First-principles data

## the gas-phase reaction GeCl3(OiPr) → GeCl3 + OiPr
a collision-limit estimate on PBE0-D3(BJ) results
remark: not checked against measurements
common logarithm of an upper bound on the high-pressure-limit rate constant in s⁻¹ at 200 °C: -18.0
common logarithm of an upper bound on the high-pressure-limit rate constant in s⁻¹ at 300 °C: -11.4
common logarithm of an upper bound on the high-pressure-limit rate constant in s⁻¹ at 400 °C: -6.7

## the gas-phase reaction Si(nPr)Cl3 → Si(nPr)Cl2 + Cl
a collision-limit estimate on CCSD(T)//PBE0-D3(BJ) results
remark: not checked against measurements
common logarithm of an upper bound on the high-pressure-limit rate constant in s⁻¹ at 200 °C: -33.9
common logarithm of an upper bound on the high-pressure-limit rate constant in s⁻¹ at 300 °C: -25.0
common logarithm of an upper bound on the high-pressure-limit rate constant in s⁻¹ at 400 °C: -18.7

## gas-phase reaction Mg(thd)2 → Mg(thd) + thd, thd: 2,2,6,6-tetramethyl-3,5-heptanedionato
a collision-limit estimate on ωB97M(2)//PBE0-D3(BJ) results
remark: not checked against measurements
common logarithm of an upper bound on the high-pressure-limit rate constant in s⁻¹ at 200 °C: -36.0
common logarithm of an upper bound on the high-pressure-limit rate constant in s⁻¹ at 300 °C: -25.8
common logarithm of an upper bound on the high-pressure-limit rate constant in s⁻¹ at 400 °C: -18.6

## gas-phase reaction Ge(CH2tBu)Cl3 → GeCl3 + CH2tBu
a collision-limit estimate on PBE0-D3(BJ) results
remark: not checked against measurements
common logarithm of an upper bound on the high-pressure-limit rate constant in s⁻¹ at 200 °C: -13.7
common logarithm of an upper bound on the high-pressure-limit rate constant in s⁻¹ at 300 °C: -7.7
common logarithm of an upper bound on the high-pressure-limit rate constant in s⁻¹ at 400 °C: -3.5

## gas-phase reaction [Ti(CF3)4]2 → 2 Ti(CF3)4
a collision-limit estimate on ωB97M(2)//PBE0-D3(BJ) results
remark: not checked against measurements; the functionals disagree widely; a species has a lower, rearranged form
common logarithm of an upper bound on the high-pressure-limit rate constant in s⁻¹ at 200 °C: -2.3
common logarithm of an upper bound on the high-pressure-limit rate constant in s⁻¹ at 300 °C: 1.9
common logarithm of an upper bound on the high-pressure-limit rate constant in s⁻¹ at 400 °C: 4.8

## gas-phase reaction NbOF3 → NbOF2 + F
a collision-limit estimate on CCSD(T)//PBE0-D3(BJ) results
remark: not checked against measurements
common logarithm of an upper bound on the high-pressure-limit rate constant in s⁻¹ at 200 °C: -48.0
common logarithm of an upper bound on the high-pressure-limit rate constant in s⁻¹ at 300 °C: -36.5
common logarithm of an upper bound on the high-pressure-limit rate constant in s⁻¹ at 400 °C: -28.5

## gas-phase reaction Ru(CO)4(CNMe) → Ru(CO)3(CNMe) + CO, CNMe: methyl isocyanide
a collision-limit estimate on PBE0-D3(BJ) results
remark: not checked against measurements
common logarithm of an upper bound on the high-pressure-limit rate constant in s⁻¹ at 200 °C: 2.9
common logarithm of an upper bound on the high-pressure-limit rate constant in s⁻¹ at 300 °C: 5.6
common logarithm of an upper bound on the high-pressure-limit rate constant in s⁻¹ at 400 °C: 7.5

## gas-phase reaction PMe2Br → PMe2 + Br
a collision-limit estimate on ωB97M(2)//PBE0-D3(BJ) results
remark: not checked against measurements
common logarithm of an upper bound on the high-pressure-limit rate constant in s⁻¹ at 200 °C: -16.0
common logarithm of an upper bound on the high-pressure-limit rate constant in s⁻¹ at 300 °C: -10.3
common logarithm of an upper bound on the high-pressure-limit rate constant in s⁻¹ at 400 °C: -6.4

## gas-phase reaction Hf(MeCp)(OMe)3 → Hf(MeCp)(OMe)2 + OMe
a collision-limit estimate on PBE0-D3(BJ) results
remark: not checked against measurements
common logarithm of an upper bound on the high-pressure-limit rate constant in s⁻¹ at 200 °C: -29.4
common logarithm of an upper bound on the high-pressure-limit rate constant in s⁻¹ at 300 °C: -20.8
common logarithm of an upper bound on the high-pressure-limit rate constant in s⁻¹ at 400 °C: -14.8

## gas-phase reaction Cu(nacnac)(vtms) → Cu(nacnac) + SiMe3(vinyl), nacnac: N,N'-dimethyl-2,4-pentanediiminato, vtms: vinyltrimethylsilane
a collision-limit estimate on CCSD(T)//PBE0-D3(BJ) results
remark: not checked against measurements
common logarithm of an upper bound on the high-pressure-limit rate constant in s⁻¹ at 200 °C: 3.3
common logarithm of an upper bound on the high-pressure-limit rate constant in s⁻¹ at 300 °C: 6.3
common logarithm of an upper bound on the high-pressure-limit rate constant in s⁻¹ at 400 °C: 8.3

## gas-phase reaction HfMe2 → HfMe + Me
a collision-limit estimate on r²SCAN-D4//PBE0-D3(BJ) results
remark: not checked against measurements; spin-orbit coupling is treated only roughly
common logarithm of an upper bound on the high-pressure-limit rate constant in s⁻¹ at 200 °C: -15.8
common logarithm of an upper bound on the high-pressure-limit rate constant in s⁻¹ at 300 °C: -10.1
common logarithm of an upper bound on the high-pressure-limit rate constant in s⁻¹ at 400 °C: -6.1

## gas-phase reaction TiBr(NMe2)3 → Ti(NMe2)3 + Br
a collision-limit estimate on ωB97M(2)//PBE0-D3(BJ) results
remark: not checked against measurements
common logarithm of an upper bound on the high-pressure-limit rate constant in s⁻¹ at 200 °C: -30.3
common logarithm of an upper bound on the high-pressure-limit rate constant in s⁻¹ at 300 °C: -22.0
common logarithm of an upper bound on the high-pressure-limit rate constant in s⁻¹ at 400 °C: -16.2

## gas-phase reaction Sn(NMe2)3(OH) → Sn(NMe2)3 + OH
a collision-limit estimate on ωB97M-V//PBE0-D3(BJ) results
remark: not checked against measurements
common logarithm of an upper bound on the high-pressure-limit rate constant in s⁻¹ at 200 °C: -22.8
common logarithm of an upper bound on the high-pressure-limit rate constant in s⁻¹ at 300 °C: -15.8
common logarithm of an upper bound on the high-pressure-limit rate constant in s⁻¹ at 400 °C: -10.9

## gas-phase reaction Hf(iPr)(NMe2)3 → Hf(NMe2)3 + iPr
a collision-limit estimate on CCSD(T)//PBE0-D3(BJ) results
remark: not checked against measurements
common logarithm of an upper bound on the high-pressure-limit rate constant in s⁻¹ at 200 °C: -12.6
common logarithm of an upper bound on the high-pressure-limit rate constant in s⁻¹ at 300 °C: -7.0
common logarithm of an upper bound on the high-pressure-limit rate constant in s⁻¹ at 400 °C: -3.0

## gas-phase reaction Nb(SiH3)F4 → NbF4 + SiH3
a collision-limit estimate on ωB97M-V//PBE0-D3(BJ) results
remark: not checked against measurements
common logarithm of an upper bound on the high-pressure-limit rate constant in s⁻¹ at 200 °C: -1.5
common logarithm of an upper bound on the high-pressure-limit rate constant in s⁻¹ at 300 °C: 1.8
common logarithm of an upper bound on the high-pressure-limit rate constant in s⁻¹ at 400 °C: 4.1

## gas-phase reaction TiBr(OMe)3 → TiBr(OMe)2 + OMe
a collision-limit estimate on PBE0-D3(BJ) results
remark: not checked against measurements
common logarithm of an upper bound on the high-pressure-limit rate constant in s⁻¹ at 200 °C: -21.0
common logarithm of an upper bound on the high-pressure-limit rate constant in s⁻¹ at 300 °C: -13.8
common logarithm of an upper bound on the high-pressure-limit rate constant in s⁻¹ at 400 °C: -8.7

## gas-phase reaction Ga(acac) → Ga + acac, acac: acetylacetonato
a collision-limit estimate on ωB97M-V//PBE0-D3(BJ) results
remark: not checked against measurements
common logarithm of an upper bound on the high-pressure-limit rate constant in s⁻¹ at 200 °C: -28.5
common logarithm of an upper bound on the high-pressure-limit rate constant in s⁻¹ at 300 °C: -20.5
common logarithm of an upper bound on the high-pressure-limit rate constant in s⁻¹ at 400 °C: -14.9

## gas-phase reaction TaCl4(NMe2) → TaCl4 + NMe2
a collision-limit estimate on r²SCAN-D4//PBE0-D3(BJ) results
remark: not checked against measurements
common logarithm of an upper bound on the high-pressure-limit rate constant in s⁻¹ at 200 °C: -13.1
common logarithm of an upper bound on the high-pressure-limit rate constant in s⁻¹ at 300 °C: -7.5
common logarithm of an upper bound on the high-pressure-limit rate constant in s⁻¹ at 400 °C: -3.6

## gas-phase reaction Ir(thd)3 → Ir(thd)2 + thd, thd: 2,2,6,6-tetramethyl-3,5-heptanedionato
a collision-limit estimate on r²SCAN-D4//PBE0-D3(BJ) results
remark: not checked against measurements
common logarithm of an upper bound on the high-pressure-limit rate constant in s⁻¹ at 200 °C: -13.9
common logarithm of an upper bound on the high-pressure-limit rate constant in s⁻¹ at 300 °C: -7.4
common logarithm of an upper bound on the high-pressure-limit rate constant in s⁻¹ at 400 °C: -2.9

## gas-phase reaction GeH2Me2 → GeHMe2 + H
a collision-limit estimate on CCSD(T)//PBE0-D3(BJ) results
remark: not checked against measurements
common logarithm of an upper bound on the high-pressure-limit rate constant in s⁻¹ at 200 °C: -22.6
common logarithm of an upper bound on the high-pressure-limit rate constant in s⁻¹ at 300 °C: -15.7
common logarithm of an upper bound on the high-pressure-limit rate constant in s⁻¹ at 400 °C: -10.8

## gas-phase reaction PbMe → Pb + Me
a collision-limit estimate on PBE0-D3(BJ) results
remark: not checked against measurements; spin-orbit coupling is treated only roughly
common logarithm of an upper bound on the high-pressure-limit rate constant in s⁻¹ at 200 °C: -0.6
common logarithm of an upper bound on the high-pressure-limit rate constant in s⁻¹ at 300 °C: 2.2
common logarithm of an upper bound on the high-pressure-limit rate constant in s⁻¹ at 400 °C: 4.1

## gas-phase reaction SiF3Cl → SiF2Cl + F
a collision-limit estimate on CCSD(T)//PBE0-D3(BJ) results
remark: not checked against measurements
common logarithm of an upper bound on the high-pressure-limit rate constant in s⁻¹ at 200 °C: -56.4
common logarithm of an upper bound on the high-pressure-limit rate constant in s⁻¹ at 300 °C: -43.4
common logarithm of an upper bound on the high-pressure-limit rate constant in s⁻¹ at 400 °C: -34.3

## the gas-phase reaction RhCp(CO)(PH3) → RhCp(CO) + PH3
a collision-limit estimate on CCSD(T)//PBE0-D3(BJ) results
remark: not checked against measurements; a ground state's spin is unsure
common logarithm of an upper bound on the high-pressure-limit rate constant in s⁻¹ at 200 °C: -4.5
common logarithm of an upper bound on the high-pressure-limit rate constant in s⁻¹ at 300 °C: -0.6
common logarithm of an upper bound on the high-pressure-limit rate constant in s⁻¹ at 400 °C: 2.2

## the gas-phase reaction Ga(SiH3)Cl2 → Ga(SiH3)Cl + Cl
a collision-limit estimate on ωB97M(2)//PBE0-D3(BJ) results
remark: not checked against measurements
common logarithm of an upper bound on the high-pressure-limit rate constant in s⁻¹ at 200 °C: -29.6
common logarithm of an upper bound on the high-pressure-limit rate constant in s⁻¹ at 300 °C: -21.5
common logarithm of an upper bound on the high-pressure-limit rate constant in s⁻¹ at 400 °C: -15.9